1. orthorhombic Eu2SnS4 (Pbam, orthorhombic): r2SCAN+rVV10 N_5d(EF) of Eu in states/(eV·Eu atom) 0.066, N_4f(EF) of Eu in states/(eV·Eu atom) 2.04, N_5s(EF) of Sn in states/(eV·Sn atom) 0.10, N_5p(EF) of Sn in states/(eV·Sn atom) 0.008, N_3p(EF) of S in states/(eV·S atom) 0.045
2. monoclinic Na2CrV2Se6 (C2/m, monoclinic): DFT (r2SCAN) N_3d(EF) of Cr in states/(eV·Cr atom) 0.096, N_3d(EF) of V in states/(eV·V atom) 1.01, N_4p(EF) of Se in states/(eV·Se atom) 0.14
3. orthorhombic YOsB4 (Pbam, orthorhombic): DFT (r2SCAN) N_4d(EF) of Y in states/(eV·Y atom) 0.14, N_5d(EF) of Os in states/(eV·Os atom) 0.35, N_2p(EF) of B in states/(eV·B atom) 0.072
4. orthorhombic Ba2Au3Ge5 (Ibam, orthorhombic): DFT (r2SCAN) N_5d(EF) of Ba in states/(eV·Ba atom) 0.26, N_5d(EF) of Au in states/(eV·Au atom) 0.098, N_4s(EF) of Ge in states/(eV·Ge atom) 0.047, N_4p(EF) of Ge in states/(eV·Ge atom) 0.34
5. tetragonal LaRu2Ge2 (I4/mmm, tetragonal): DFT (r2SCAN) N_5d(EF) of La in states/(eV·La atom) 0.46, N_4f(EF) of La in states/(eV·La atom) 0.061, N_4d(EF) of Ru in states/(eV·Ru atom) 0.43, N_4s(EF) of Ge in states/(eV·Ge atom) 0.029, N_4p(EF) of Ge in states/(eV·Ge atom) 0.16
6. tetragonal HfPd5Sn (P4/mmm, tetragonal): DFT (r2SCAN) N_5d(EF) of Hf in states/(eV·Hf atom) 0.17, N_4d(EF) of Pd in states/(eV·Pd atom) 0.094, N_5s(EF) of Sn in states/(eV·Sn atom) 0.063, N_5p(EF) of Sn in states/(eV·Sn atom) 0.43
7. orthorhombic EuMgGe (Pnma, orthorhombic): DFT (r2SCAN) N_5d(EF) of Eu in states/(eV·Eu atom) 0.27, N_4f(EF) of Eu in states/(eV·Eu atom) 0.74, N_4s(EF) of Ge in states/(eV·Ge atom) 0.007, N_4p(EF) of Ge in states/(eV·Ge atom) 0.13
8. rhombohedral Pt3IrS8 (R-3m, rhombohedral): r2SCAN+rVV10 N_5d(EF) of Pt in states/(eV·Pt atom) 0.12, N_5d(EF) of Ir in states/(eV·Ir atom) 1.06, N_3p(EF) of S in states/(eV·S atom) 0.44
9. Na3Tl2TaSe6 (C2/m): r2SCAN+rVV10 N_6s(EF) of Tl in states/(eV·Tl atom) 0.17, N_6p(EF) of Tl in states/(eV·Tl atom) 0.025, N_5d(EF) of Ta in states/(eV·Ta atom) 0.35, N_4p(EF) of Se in states/(eV·Se atom) 0.12
10. tetragonal Mg2AgZn (P4/mmm, tetragonal): DFT (r2SCAN) N_4d(EF) of Ag in states/(eV·Ag atom) 0.023, N_3d(EF) of Zn in states/(eV·Zn atom) 0.003
11. orthorhombic EuMgPd (Pnma, orthorhombic): DFT (r2SCAN) N_5d(EF) of Eu in states/(eV·Eu atom) 0.60, N_4f(EF) of Eu in states/(eV·Eu atom) 0.49, N_4d(EF) of Pd in states/(eV·Pd atom) 0.11
12. orthorhombic YCr2C2 (Fddd, orthorhombic): DFT (r2SCAN) N_4d(EF) of Y in states/(eV·Y atom) 0.28, N_3d(EF) of Cr in states/(eV·Cr atom) 0.67, N_2p(EF) of C in states/(eV·C atom) 0.072
13. rhombohedral Sc2PSe (R-3m, rhombohedral): DFT (r2SCAN) N_3d(EF) of Sc in states/(eV·Sc atom) 0.67, N_3p(EF) of P in states/(eV·P atom) 0.057, N_4p(EF) of Se in states/(eV·Se atom) 0.071
14. orthorhombic MnSnS3 (Pnma, orthorhombic): r2SCAN+rVV10 N_3d(EF) of Mn in states/(eV·Mn atom) 0.28, N_5s(EF) of Sn in states/(eV·Sn atom) 0.056, N_5p(EF) of Sn in states/(eV·Sn atom) 0.063, N_3p(EF) of S in states/(eV·S atom) 0.17
15. orthorhombic Hf7Co2Bi2 (Imm2, orthorhombic): DFT (r2SCAN) N_5d(EF) of Hf in states/(eV·Hf atom) 0.82, N_3d(EF) of Co in states/(eV·Co atom) 0.58, N_6s(EF) of Bi in states/(eV·Bi atom) 0.015, N_6p(EF) of Bi in states/(eV·Bi atom) 0.29
16. monoclinic Hf2CoSi2 (C2/m, monoclinic): DFT (r2SCAN) N_5d(EF) of Hf in states/(eV·Hf atom) 0.44, N_3d(EF) of Co in states/(eV·Co atom) 0.49, N_3p(EF) of Si in states/(eV·Si atom) 0.097